[r2SCAN+rVV10] W₂C(010) [Pbcn]/Bi(0001) [R3̄m] junction: work of separation = 1.97 J/m², shortest distance across = 2.53 Å, contact potential = 0.678 eV
[r2SCAN+rVV10] Bi₂Te₃ monolayer/IrO₂(110) interface (remark: the sheet didn't stay whole): unrelaxed work of separation = 1.38 J/m², spacing = 1.74 Å, work function of the contact = 6.01 eV, change of vacuum level on adding the sheet = -1.14 eV
[r2SCAN with hybrid band edges] amorphous Si₀.₈Al₀.₂O₁.₉/GaN stack (remark: a learned potential made the glass): hole barrier = 2.13 eV
[r2SCAN+rVV10 with HSE06 band edges] CaF₂(110) [Fm3̄m] on top of LaTaO₄(001) [P2₁/c], lattice match 2: valence offset (film less substrate) = -2.76 eV, conduction offset (film less substrate) = 1.73 eV
[r2SCAN+rVV10 with HSE06 band edges] P4/nmm LaOF(101) on P-3m1 La2O2Se(0001): valence offset (film less substrate) = -1.66 eV, conduction offset (film less substrate) = 1.47 eV
[HSE06] tetragonal Ba₃Cd₂As₂F₄ (space group I4/mmm) (remark: or more): hole mass in HSE06, in the heaviest direction = 50 mₑ
[r2SCAN+rVV10 with HSE06 band edges] AgBr(100) [Fm3̄m] on top of Ba₂CaWO₆(001) [I4/m]: valence offset (film less substrate) = 1.45 eV, conduction offset (film less substrate) = -0.847 eV
[r2SCAN+rVV10] CaO(100) [Fm3̄m]/AuI(001) [P4₂/ncm] junction: work of separation = 0.311 J/m², shortest distance across = 3.05 Å, interface dipole = -0.350 eV
[r2SCAN+rVV10 with HSE06 band edges] Pt₂Si(101) [I4/mmm] on top of HfO₂(100) [P4₂/nmc] (remark: this method failed a lab check: a barrier's change between two metals on one substrate): electron barrier = 3.34 eV, hole barrier = 2.96 eV
[r2SCAN+rVV10 with HSE06 band edges] Na₂O(111) [Fm3̄m] on top of CaMg₂N₂(101̄1) [P3̄m1], lattice match 2: valence offset (film less substrate) = -1.91 eV, conduction offset (film less substrate) = -1.62 eV
[r2SCAN+rVV10] NaBr(100) [Fm3̄m]/CdGeAs₂(110) [I4̄2d] junction, lattice match 4: work of separation = 0.251 J/m², shortest distance across = 2.92 Å, interface dipole = -0.307 eV
[r2SCAN+rVV10 with HSE06 band edges] AgI(110) [F4̄3m] on top of SiC₂N₄(110) [Pn3̄m]: valence offset (film less substrate) = 1.14 eV, conduction offset (film less substrate) = -2.15 eV